Computed values

At the LAK on r2SCAN geometries level, the nearest metal to an H on metal at an O vacancy holding one H (charge +1) in amorphous In-Ga-Zn-O (In:Ga:Zn = 2:1:1) (remark: such values missed their lab check, which had only other elements; a learned potential made the glass; some sites include a lasting rearrangement of the glass) shows a ¹¹⁵In NMR quadrupolar coupling magnitude abs(C_Q), averaged over 7 In sites of 246 MHz, a smallest absolute ¹¹⁵In quadrupole coupling constant C_Q among 7 sites where the atom is In of 134 MHz, a ¹¹⁵In quadrupole coupling e²qQ/h (C_Q), largest magnitude among 7 sites occupied by In of 398 MHz and a 1σ width of the distribution of indium-115 quadrupolar coupling (C_Q) magnitudes over 7 In sites of 105 MHz.
According to HSE06 on r2SCAN geometries, the metal atom (of those within 4 Å) whose 1s level changes most at an O vacancy (charge +2) in amorphous In-Ga-Zn-O (In:Ga:Zn = 3:1:2) (remark: such values missed their lab check, which had only other elements; a learned potential made the glass; some sites include a lasting rearrangement of the glass) has a ¹¹⁵In NMR quadrupolar coupling magnitude abs(C_Q), averaged over 12 In sites of 309 MHz, a smallest absolute ¹¹⁵In quadrupole coupling constant C_Q among 12 sites where the atom is In of 179 MHz, a ¹¹⁵In quadrupole coupling e²qQ/h (C_Q), largest magnitude among 12 sites occupied by In of 432 MHz, a 1σ width of the distribution of indium-115 quadrupolar coupling (C_Q) magnitudes over 12 In sites of 83 MHz, a mean absolute ¹¹⁵In NQCC (C_Q) for the 4 sites with 4 O in the first coordination shell of 287 MHz and a mean absolute ¹¹⁵In NQCC (C_Q) for the 8 sites with 5 O in the first coordination shell of 320 MHz.
According to LAK on r2SCAN geometries, the nearest metal to an H on metal at an O vacancy holding one H (charge -1; with two electrons trapped on metals) in amorphous In-Ga-Zn-O (In:Ga:Zn = 4:2:3) (remark: such values missed their lab check, which had only other elements; a learned potential made the glass; most sites may ionize in a larger cell; some sites include a lasting rearrangement of the glass; most sites are probably less stable than at charge +1) has a ¹¹⁵In NMR quadrupolar coupling magnitude abs(C_Q), averaged over 5 In sites of 208 MHz, a smallest absolute ¹¹⁵In quadrupole coupling constant C_Q among 5 sites where the atom is In of 150 MHz, a ¹¹⁵In quadrupole coupling e²qQ/h (C_Q), largest magnitude among 5 sites occupied by In of 301 MHz and a 1σ width of the distribution of indium-115 quadrupolar coupling (C_Q) magnitudes over 5 In sites of 58 MHz.
According to LAK on r2SCAN geometries, the nearest metal to an H on metal at interstitial H (charge -1) in amorphous In-Zn oxide (In:Zn = 1:1) (remark: such values missed their lab check, which had only other elements; a learned potential made the glass; some sites include a lasting rearrangement of the glass; most sites probably have a lower form) has a ¹¹⁵In NMR quadrupolar coupling magnitude abs(C_Q), averaged over 6 In sites of 265 MHz, a smallest absolute ¹¹⁵In quadrupole coupling constant C_Q among 6 sites where the atom is In of 147 MHz, a ¹¹⁵In quadrupole coupling e²qQ/h (C_Q), largest magnitude among 6 sites occupied by In of 413 MHz and a 1σ width of the distribution of indium-115 quadrupolar coupling (C_Q) magnitudes over 6 In sites of 108 MHz.
According to LAK on r2SCAN geometries, a metal with a share of the trapped electrons at interstitial H (charge -1; with two electrons trapped on metals) in amorphous In-Ga-Zn-O (In:Ga:Zn = 5:1:6) (remark: such values missed their lab check, which had only other elements; a learned potential made the glass; most sites may ionize in a larger cell; some sites aren't minima in HSE06; most sites include a lasting rearrangement of the glass; most sites are probably less stable than at charge +1) has a ¹¹⁵In NMR quadrupolar coupling magnitude abs(C_Q), averaged over 17 In sites of 315 MHz, a smallest absolute ¹¹⁵In quadrupole coupling constant C_Q among 17 sites where the atom is In of 163 MHz, a ¹¹⁵In quadrupole coupling e²qQ/h (C_Q), largest magnitude among 17 sites occupied by In of 416 MHz, a 1σ width of the distribution of indium-115 quadrupolar coupling (C_Q) magnitudes over 17 In sites of 61 MHz, a mean absolute ¹¹⁵In NQCC (C_Q) for the 9 sites with 3 O in the first coordination shell of 332 MHz and a mean absolute ¹¹⁵In NQCC (C_Q) for the 8 sites with 4 O in the first coordination shell of 296 MHz.
According to r²SCAN, the nearest metal to an H on metal at interstitial H (charge -1) in amorphous ternary oxide containing indium and gallium in a mole ratio of 2 to 1 (remark: such values missed their lab check, which had only other elements; a learned potential made the glass; some sites include a lasting rearrangement of the glass; most sites probably have a lower form) has a ¹¹⁵In NMR quadrupolar coupling magnitude abs(C_Q), averaged over 6 In sites of 222 MHz, a smallest absolute ¹¹⁵In quadrupole coupling constant C_Q among 6 sites where the atom is In of 119 MHz, a ¹¹⁵In quadrupole coupling e²qQ/h (C_Q), largest magnitude among 6 sites occupied by In of 384 MHz and a 1σ width of the distribution of indium-115 quadrupolar coupling (C_Q) magnitudes over 6 In sites of 101 MHz.
According to LAK on r2SCAN geometries, a metal with a share of the trapped electrons at interstitial H (charge -1; with two electrons trapped on metals) in amorphous ternary oxide containing indium and gallium in a mole ratio of 1 to 1 (remark: such values missed their lab check, which had only other elements; a learned potential made the glass; some sites may ionize in a larger cell; some sites aren't minima in HSE06; most sites include a lasting rearrangement of the glass; most sites are probably less stable than at charge +1) has a mean absolute ¹¹⁵In NQCC (C_Q) for the 8 sites with 5 O in the first coordination shell of 263 MHz.
At the LAK on r2SCAN geometries level, the nearest metal to an H on metal at an O vacancy holding one H (charge -1; with two electrons trapped on metals) in amorphous In-Ga-Zn-O (In:Ga:Zn = 4:1:1) (remark: such values missed their lab check, which had only other elements; a learned potential made the glass; most sites may ionize in a larger cell; some sites include a lasting rearrangement of the glass; most sites are probably less stable than at charge +1) shows a ¹¹⁵In NMR quadrupolar coupling magnitude abs(C_Q), averaged over 4 In sites of 228 MHz, a smallest absolute ¹¹⁵In quadrupole coupling constant C_Q among 4 sites where the atom is In of 115 MHz, a ¹¹⁵In quadrupole coupling e²qQ/h (C_Q), largest magnitude among 4 sites occupied by In of 382 MHz and a 1σ width of the distribution of indium-115 quadrupolar coupling (C_Q) magnitudes over 4 In sites of 116 MHz.
According to HSE06 on r2SCAN geometries, a metal with a share of the trapped electrons at interstitial H (charge -1; with two electrons trapped on metals) in amorphous In-Ga-Zn oxide (In:Ga:Zn = 5:1:3) (remark: such values missed their lab check, which had only other elements; a learned potential made the glass; most sites may ionize in a larger cell; some sites aren't minima in HSE06; most sites include a lasting rearrangement of the glass; most sites are probably less stable than at charge +1) has a mean absolute ¹¹⁵In NQCC (C_Q) for the 5 sites with 5 O in the first coordination shell of 222 MHz.
At the LAK on r2SCAN geometries level, a metal with a share of the trapped electrons at interstitial H (charge -1; with two electrons trapped on metals) in amorphous In-Ga-Zn oxide (In:Ga:Zn = 1:1:2) (remark: such values missed their lab check, which had only other elements; a learned potential made the glass; some sites may ionize in a larger cell; some sites aren't minima in HSE06; most sites include a lasting rearrangement of the glass; most sites are probably less stable than at charge +1) shows a ¹¹⁵In NMR quadrupolar coupling magnitude abs(C_Q), averaged over 20 In sites of 307 MHz, a smallest absolute ¹¹⁵In quadrupole coupling constant C_Q among 20 sites where the atom is In of 102 MHz, a ¹¹⁵In quadrupole coupling e²qQ/h (C_Q), largest magnitude among 20 sites occupied by In of 420 MHz, a 1σ width of the distribution of indium-115 quadrupolar coupling (C_Q) magnitudes over 20 In sites of 96 MHz, a mean absolute ¹¹⁵In NQCC (C_Q) for the 8 sites with 3 O in the first coordination shell of 337 MHz and a mean absolute ¹¹⁵In NQCC (C_Q) for the 9 sites with 4 O in the first coordination shell of 319 MHz.
According to HSE06 on r2SCAN geometries, the metal atom (of those within 4 Å) whose 1s level changes most at an O vacancy (charge +2) in amorphous InGaZnO4 (remark: such values missed their lab check, which had only other elements; a learned potential made the glass; some sites include a lasting rearrangement of the glass) has a ¹¹⁵In NMR quadrupolar coupling magnitude abs(C_Q), averaged over 21 In sites of 279 MHz, a smallest absolute ¹¹⁵In quadrupole coupling constant C_Q among 21 sites where the atom is In of 146 MHz, a ¹¹⁵In quadrupole coupling e²qQ/h (C_Q), largest magnitude among 21 sites occupied by In of 420 MHz, a 1σ width of the distribution of indium-115 quadrupolar coupling (C_Q) magnitudes over 21 In sites of 90 MHz, a mean absolute ¹¹⁵In NQCC (C_Q) for the 8 sites with 4 O in the first coordination shell of 325 MHz and a mean absolute ¹¹⁵In NQCC (C_Q) for the 13 sites with 5 O in the first coordination shell of 251 MHz.
At the r²SCAN level, the nearest metal to an H on metal at an O vacancy holding one H (charge +1) in amorphous-phase In2O3 (remark: such values missed their lab check, which had only other elements; a learned potential made the glass; some sites include a lasting rearrangement of the glass) shows a ¹¹⁵In NMR quadrupolar coupling magnitude abs(C_Q), averaged over 12 In sites of 189 MHz, a smallest absolute ¹¹⁵In quadrupole coupling constant C_Q among 12 sites where the atom is In of 62 MHz, a ¹¹⁵In quadrupole coupling e²qQ/h (C_Q), largest magnitude among 12 sites occupied by In of 317 MHz, a 1σ width of the distribution of indium-115 quadrupolar coupling (C_Q) magnitudes over 12 In sites of 76 MHz, a size of the quadrupole coupling C_Q of ¹¹⁵In (mean over the 5 sites where it's bonded to 4 O and 1 H) of 183 MHz and a size of the quadrupole coupling C_Q of ¹¹⁵In (mean over the 7 sites where it's bonded to 5 O and 1 H) of 193 MHz.
According to r²SCAN, the nearest metal to an H on metal at an O vacancy holding two H (charge 0) in amorphous In-Ga-Zn-O (In:Ga:Zn = 10:1:1) (remark: such values missed their lab check, which had only other elements; a learned potential made the glass) has a ¹¹⁵In NMR quadrupolar coupling magnitude abs(C_Q), averaged over 7 In sites of 191 MHz, a smallest absolute ¹¹⁵In quadrupole coupling constant C_Q among 7 sites where the atom is In of 77 MHz, a ¹¹⁵In quadrupole coupling e²qQ/h (C_Q), largest magnitude among 7 sites occupied by In of 311 MHz and a 1σ width of the distribution of indium-115 quadrupolar coupling (C_Q) magnitudes over 7 In sites of 86 MHz.
According to r²SCAN, a metal with a share of the trapped electrons at interstitial H (charge -1; with two electrons trapped on metals) in amorphous ternary oxide containing indium and gallium in a mole ratio of 3 to 1 (remark: such values missed their lab check, which had only other elements; a learned potential made the glass; most sites may ionize in a larger cell; some sites aren't minima in HSE06; some sites include a lasting rearrangement of the glass; most sites are probably less stable than at charge +1) has a ¹¹⁵In NMR quadrupolar coupling magnitude abs(C_Q), averaged over 25 In sites of 249 MHz, a smallest absolute ¹¹⁵In quadrupole coupling constant C_Q among 25 sites where the atom is In of 67 MHz, a ¹¹⁵In quadrupole coupling e²qQ/h (C_Q), largest magnitude among 25 sites occupied by In of 518 MHz, a 1σ width of the distribution of indium-115 quadrupolar coupling (C_Q) magnitudes over 25 In sites of 106 MHz, a mean absolute ¹¹⁵In NQCC (C_Q) for the 5 sites with 3 O in the first coordination shell of 338 MHz and a mean absolute ¹¹⁵In NQCC (C_Q) for the 13 sites with 4 O in the first coordination shell of 246 MHz.